DFT results

| Formula | Symmetry | System | Theory | Remark | Defect formation enthalpy ΔH_f [eV] |
|---|---|---|---|---|---|
| ZrCuSi2 | P4/nmm, tetragonal | neutral boron interstitial, -1% biaxial epitaxial strain on (001) (ordered-phase indexing), 32-atom simulation cell, elemental phases as reference | DFT (PBE) | - | 0.59 |
| MgZn2Te3 | Pmm2, orthorhombic | neutral zinc-site vacancy (site 2 of 3), 24-atom simulation cell, with respect to the elemental phases | DFT (PBEsol) | doubtful: it includes the strain energy of another functional's geometry | 2.63 |
| HfSSe | P3m1, trigonal | neutral antisite selenium on the sulfur sublattice, 27-atom simulation cell, with respect to the elemental phases | optB88-vdW | doubtful: it includes the strain energy of another functional's geometry | 0.76 |
| NbW3 | P4/mmm | neutral Nb-on-W antisite (next to 8 W), 32-atom cell, Nb-rich | DFT (r2SCAN) | - | -0.08 |
| Al2TeSe | R3m | neutral Se-on-Te antisite, 52-atom cell, from the pure elements | DFT-LDA | doubtful: it includes the strain energy of another functional's geometry | -0.77 |
| KSbP2S7 | C2, monoclinic | neutral antisite antimony on the sulfur sublattice (site 1 of 4), 33-atom simulation cell, with respect to the elemental phases | r2SCAN+rVV10 | doubtful: it includes the strain energy of another functional's geometry | 1.84 |
| NiSbTe4 | P2/m, monoclinic | neutral antisite antimony on the nickel sublattice, 24-atom simulation cell, with respect to the elemental phases | PET-OMat-S (machine-learned potential) | - | 0.61 |
| In2GaAlN4 | I-4, tetragonal | neutral antisite aluminum on the gallium sublattice, 32-atom simulation cell, with respect to the elemental phases | DFT-LDA | doubtful: it includes the strain energy of another functional's geometry | -1.81 |
| Ta2Ag | Cmmm | neutral Ta-on-Ag antisite, 36-atom cell, Ag-rich | DFT (PBE) | - | -1.09 |
| SnS2 | I-42d | neutral H interstitial, 30-atom cell, Sn-rich | DFT (PBE) | - | 0.86 |
| Mo2S3Se | P3m1, trigonal | neutral sulfur-site vacancy (site 2 of 3), 24-atom simulation cell, with respect to the elemental phases | optB88-vdW | doubtful: it includes the strain energy of another functional's geometry | 3.11 |
| vacancy-ordered double perovskite Cs2HfCl6 | - | neutral hafnium-site vacancy, 36-atom simulation cell, with respect to the elemental phases | DFT (PBE) | doubtful: it includes the strain energy of another functional's geometry | 12.95 |
| In4Te2SeS | P3m1, trigonal | neutral sulfur-site vacancy, 32-atom simulation cell, with respect to the elemental phases | r2SCAN+D4 | - | 3.07 |
| τ-Ti3Co20B6 | - | neutral cobalt self-interstitial, 29-atom simulation cell, with respect to the elemental phases | DFT (PBE) | - | 2.26 |
| TaNbCN | R3m, rhombohedral | neutral nitrogen-site vacancy, 28-atom simulation cell, with respect to the elemental phases | MACE-MPA-0 (machine-learned potential) | - | 1.50 |
| Na3AgIn2 | Fd-3m, cubic | neutral indium-site vacancy, 24-atom simulation cell, with respect to the elemental phases | DFT (PBEsol) | - | 1.05 |
| MoNbS2Se2 | P-6m2, hexagonal | neutral selenium-site vacancy, 24-atom simulation cell, with respect to the elemental phases | PBE+D3(BJ) | - | 2.40 |
| WMo3S4Se4 | P3m1, trigonal | neutral sulfur-site vacancy (site 1 of 4), 36-atom simulation cell, with respect to the elemental phases | PBE+D3(BJ) | - | 3.59 |
| GeHf3O8 | P-4m2, tetragonal | neutral antisite germanium on the hafnium sublattice (site 1 of 2), 24-atom simulation cell, with respect to the elemental phases | DFT (PBEsol) | doubtful | 4.95 |
| YTiGe | P4/nmm | neutral Y interstitial, 24-atom cell, from the pure elements | DFT (PBEsol) | - | 3.60 |
| Ti3CN2 | P-3m1, trigonal | neutral nitrogen self-interstitial, 24-atom simulation cell, with respect to the elemental phases | DFT (PBEsol) | doubtful: it includes the strain energy of another functional's geometry | 3.16 |
| W2MoGeSi5 | Cm | neutral Mo-on-W antisite (next to 3 Ge and 7 Si), 27-atom cell, from the pure elements | DFT (r2SCAN) | - | -0.54 |
| PdSe2 | Pa-3 | neutral Se-on-Pd antisite, 24-atom cell, Pd-rich | DFT (PBE) | doubtful: it includes the strain energy of another functional's geometry | 2.77 |
| CdHgZn3S5 | Cm, monoclinic | neutral zinc-site vacancy (site 1 of 3), 30-atom simulation cell, with respect to the elemental phases | DFT (PBEsol) | - | 3.93 |